Simulation summary

SCAN+rVV10 run on (001)-oriented BaTiS₄ surface (C2/c, No. 15), film thickness 13.9 Å (remark: doubtful: it includes the strain energy of another functional's geometry) finished: E_surf = 0.39 J m⁻²
DFT (LDA) run on NbMoCuAl₃ (P6₃mc, No. 186) (remark: doubtful: it includes the strain energy of another functional's geometry) finished: energy of mixing ΔE_mix (reference states: Nb₂CuAl₃ and Mo₂CuAl₃, both in space group P63/mmc) = -17.32 meV/atom
DFT-r2SCAN run on Ti₃Ni₄Ge₂Si₂ (Immm, No. 71) finished: density of electronic states g(E) within roughly 0.4 eV on either side of the Fermi level = 0.509 states/eV per atom
HISS run on (010)-oriented MgCd₂STe₂ surface (Imm2, No. 44), film thickness 6.6 Å finished: calculated electronic band gap = 2.84 eV
r2SCAN+SOC run on (001)-oriented YRu₄Sn₆ surface (I4̄2m, No. 121), film thickness 14.7 Å finished: WF = 4.74 eV
DFT-HSE06 run on (100)-oriented KNOF₂ surface (Pnma, No. 62), film thickness 10.3 Å finished: calculated electronic band gap = 4.91 eV
MS1 run on V₅Cr₃, (110) slab, ≈8 Å thick, Cr → Mo substitution at the outermost Cr sites finished: WF = 4.85 eV
DFT-HSE06 run on (001)-oriented Cs₂MgCl₄ surface (I4/mmm, No. 139), film thickness 8.4 Å finished: calculated Eg^dir = 5.923 eV
optPBE-vdW run on (112̄0)-oriented Ba₂PtNi surface (R3m, No. 160), film thickness 4.3 Å finished: magnetic moment = 0.00 μB per atom
DFT-PBEsol run on Rb₂TiSb₂ (Ibam, No. 72) (remark: doubtful: the gap is so narrow that the bands may be inverted) finished: direction-averaged hole mass mh (harmonic mean) = 0.438 mₑ
DFT-HSE06 run on YNbSn (P4/nmm), neutral Nb-on-Y antisite, 24-atom cell, from the pure elements (remark: doubtful: it includes the strain energy of another functional's geometry) finished: formation energy E_f = 1.79 eV
DFT-r2SCAN run on Ba₄Bi₂S (C2/m, No. 12) finished: cell length a = 14.11 angstrom, unit-cell edge length b = 4.864 angstrom, c-axis lattice parameter = 9.390 angstrom
r2SCAN+SOC run on Y3AgZn2 (P4/mmm), (101) surface, 10.1 Å film finished: density of electronic states g(E) within roughly 0.2 eV on either side of the Fermi level = 0.908 states/eV per atom
r2SCAN+rVV10 run on ThPbI6 (P-31c), Te substituting for I, 1 in 24 finished: calculated largest energy gap near the Fermi level = 1.453 eV, calculated HOMO-LUMO gap = 0.810 eV
rSCAN run on ZrAu (P4/mmm, No. 123) finished: density of electronic states g(E) within roughly 0.2 eV on either side of the Fermi level = 1.071 states/eV per atom, Fermi-surface average of vF = 5.212 10⁵ m/s
DFT-HSE06 run on (001)-oriented RbClF surface (I4/mmm, No. 139), film thickness 9.2 Å finished: average nearest-neighbor distance = 2.445 angstrom, distance between the top and bottom atomic planes of the slab = 6.940 angstrom, shortest interatomic distance d_min = 2.033 angstrom
DFT-HSE06 run on Cd2Zn3Se2Te3 (Cm), (010) surface, 4.3 Å film finished: IP = 6.05 eV
HSE06+D3(BJ) run on NbSn₂Se₆ (C2/m, No. 12) finished: E_form = -0.54 eV/atom
DFT-r2SCAN run on (010)-oriented URuB₄ surface (Cmmm, No. 65), film thickness 9.3 Å finished: average nearest-neighbor distance = 1.986 angstrom, distance between the top and bottom atomic planes of the slab = 8.167 angstrom, shortest interatomic distance d_min = 1.726 angstrom
r2SCAN+rVV10 run on HfCoSi (P4/nmm), (100) surface, 11.1 Å film finished: WF = 4.15 eV
DFT (LDA) run on Ca₂MgZn₄Al₃ (C222, No. 21), Al-site Si (5-fold site), 1 in every 9 substituted (remark: doubtful: it includes the strain energy of another functional's geometry) finished: ΔE_sub = -0.33 eV
DFT-PBEsol run on TiRh₂Al₈ (Immm, No. 71), Rh-site Ag, 1 in every 6 substituted finished: density of electronic states g(E) within roughly 0.4 eV on either side of the Fermi level = 0.296 states/eV per atom
PET-OMAD-S (machine-learned potential) run on Cd₂MgZn₃S₆ (Pm, No. 6) finished: G_Hill = 22.32 GPa, VRH Young's modulus = 60.13 GPa, largest normal-mode wavenumber at the simulation cell's Brillouin-zone center = 360.7 cm^-1, energy of mixing ΔE_mix (reference states: CdZn₂S₃ and CdMg₂S₃, both in space group R3m) = 4.361 meV/atom, Poisson's ratio (Voigt–Reuss–Hill average) = 0.347, longitudinal acoustic velocity (polycrystalline average) = 4.826 km/s
DD-r2SCANH run on K₂NaI₃ (Immm, No. 71), neutral Na vacancy defect, supercell of 30 atoms finished: calculated largest energy gap near the Fermi level = 5.203 eV, largest local magnetic moment (spin contribution) = 0.075 Bohr magnetons